Simulation summary

Task: estimate the hybrid DFT (HSE06) result for AlB3Sb3As (No. 6).
Answer: heat of formation 0.3 eV atom⁻¹

Q: What does DFT (PBEsol) give for CdAl4As4S (R3m) (-0.75% biaxial strain in the (0001) plane)?
A: The volume per atom is 23 Å³/atom.

Q: What does PET-MAD-S 1.6 (machine-learned potential) give for W3TiRh2 (No. 42)?
A: The heat of formation is 0.0 eV atom⁻¹.

Q: What does DFT (PBEsol) give for TiSn2C3 (No. 186)?
A: The electron band mass is 0.77 mₑ.

Q: What does DFT (r2SCAN) give for ordered MgS0.25Se0.75 (No. 221) (+1.6% uniaxial strain parallel to [110]) (remark: doubtful: the k-mesh, or the interpolation on it, may be too coarse)?
A: The directionally averaged lattice thermal conductivity κ_L at 300 K is 6.396 W/(m·K) and the mean κ_lat of the monoisotopic crystal at T = 300 K is 6.466 W/(m·K).

Task: estimate the hybrid DFT (HSE06) result for BeAg2SiTe4 (No. 121) (remark: without LO-TO splitting).
Answer: highest optical phonon frequency at Γ 460 cm^-1

Q: What does r2SCAN+rVV10 give for PbTiS2Se2 (No. 156) (in the unit cell of SnTiS2Se2)?
A: The lowest zone-center optical phonon frequency (negative if imaginary) is 13.39 cm^-1.

Q: What does hybrid DFT (HSE06) give for InSnSb2 (No. 166) (remark: without LO-TO splitting)?
A: The highest optical phonon frequency at Γ is 123 cm^-1.

Task: estimate the DFT (PBEsol) result for L12 Pd3Sn (Pm-3m).
Answer: compression modulus 180 GPa

Task: estimate the DFT-LDA result for Ti5Mo3 (No. 123).
Answer: volume per atom 15 Å³/atom

Q: What does DFT (r2SCAN) give for ordered In1.5Al0.5Se3 (No. 146) ((0001) plane strained biaxially by +1.5%)?
A: The lowest zone-center optical phonon frequency (negative if imaginary) is 54.33 cm^-1.

Q: What does MACE-MPA-0 (machine-learned potential) give for MnCoPtNi (No. 47)?
A: The compression modulus is 198 GPa.

Task: estimate the DFT (PBEsol) result for RbMgRhH6 (No. 216).
Answer: volume per atom 11 Å³/atom

Task: estimate the SevenNet-0 (machine-learned potential) result for ordered Sr0.5Ca0.5O (No. 62).
Answer: compression modulus 80 GPa

Task: estimate the DFT (r2SCAN) result for Y2HfO3 (No. 139) (in the unit cell of Y2HfN3).
Answer: density of states N(E) averaged over approximately E_F ± 0.2 eV 0.359 states/eV per atom, isotropically averaged Drude plasma energy 5.556 eV, in-plane Drude plasma frequency 6.573 eV, mean ρ_0 × λ over crystal directions 11.96 10⁻¹⁶ Ω m², resistivity–mean free path product in the basal plane 9.020 10⁻¹⁶ Ω m² and ρ_0λ along c 34.29 10⁻¹⁶ Ω m²

Q: What does DFT-LDA give for CsKS (P4/nmm)?
A: The theoretical E_g is 2.0 eV.